With r²SCAN, we obtain for MgNiRh [Imma] a theoretical band gap of 0.00 eV.
Calculations on Mo$_2$Si$_6$Ta [C222] with r²SCAN yield an interband ε2 (3 eV) of 21 and an interband ε2 (5 eV) of 23.
Calculations on La$_2$MnNi$_3$Sb$_4$ [P-4m2] with r²SCAN yield a states at the Fermi level per eV per atom of its element (La 5d) of 0.28, a states at the Fermi level per eV per atom of its element (La 4f) of 0.077, a states at the Fermi level per eV per atom of its element (Mn 3d) of 0.42, a states at the Fermi level per eV per atom of its element (Ni 3d) of 0.41, a states at the Fermi level per eV per atom of its element (Sb 5s) of 0.035 and a states at the Fermi level per eV per atom of its element (Sb 5p) of 0.19.
With r²SCAN, we obtain for Ba$_2$LaO$_6$Pa [P2$_1$/c] an energy above hull of 0.0 meV/atom, a cohesive energy of 6.72 eV/atom, a density of 6.89 g/cm³ and a formation energy with spin-orbit coupling of -3.585 eV/atom.
Calculations on CoFeRuV [Pmmm] with r²SCAN yield a site moments (V) of 0.42 μB, a site moments (Fe) of 3.17 μB, a site moments (Co) of 1.81 μB and a site moments (Ru) of 0.40 μB.
Calculations on Ni2MnSbO6 [P1] with r2SCAN+U yield an elastic constant (C11) of 324 GPa, an elastic constant (C12) of 145 GPa, an elastic constant (C13) of 134 GPa, an elastic constant (C22) of 294 GPa, an elastic constant (C23) of 125 GPa and an elastic constant (C33) of 289 GPa.
With r2SCAN+U, we obtain for CuF$_6$KSc [C2] a site moments (Cu) of 0.81 μB.
Calculations on SZr [I4$_1$md] with r²SCAN yield a gap slope with pressure of -6.2 meV/GPa, a theoretical gap slope with log volume of 0.92 eV, a theoretical least direct gap slope with log volume of 0.88 eV and a hydrostatic bulk modulus of 147 GPa.
Calculations on C12H12CuN10O6 [P-1] with r2SCAN+rVV10 yield an elastic constant (C45) of 0.8 GPa, an elastic constant (C46) of -0.5 GPa and an elastic constant (C56) of -2.1 GPa.
Calculations on Yb3Zn11 [Immm] with r²SCAN yield a mean Bader charge (Yb) of 1.36 e and a mean Bader charge (Zn) of -0.37 e.
With HSE, we obtain for C$_{10}$H$_{14}$CuIS$_2$ [C2/m] a theoretical band gap of 3.24 eV.
Calculations on AlPd$_2$Y [R-3m] with r²SCAN yield a states at the Fermi level per eV per atom of its element (Y 4d) of 0.61, a states at the Fermi level per eV per atom of its element (Pd 4d) of 0.18 and a states at the Fermi level per eV per atom of its element (Al 3p) of 0.67.